gas-phase reaction TiF4(AsH3) → TiF4 + AsH3 | PBE0-D3(BJ) | reactant Ti-As distance to the leaving group: 3.098 Å | overall Wiberg-Mayer bond order between the leaving ligand and the rest of the complex: 0.19 | compliance-based force constant of the bond that breaks: 10 N/m | atoms-in-molecules (AIM) charge on the leaving ligand in the reactant: 0.08 e | unrelaxed electronic dissociation energy: 33 kJ/mol
gas-phase reaction Ti(NMe2)4(AsH3) → Ti(NMe2)4 + AsH3 | PBE0-D3(BJ) (remark: a ligand is only loosely held) | reactant Ti-As distance to the leaving group: 4.036 Å | overall Wiberg-Mayer bond order between the leaving ligand and the rest of the complex: 0.00 | atoms-in-molecules (AIM) charge on the leaving ligand in the reactant: 0.00 e | unrelaxed electronic dissociation energy: 23 kJ/mol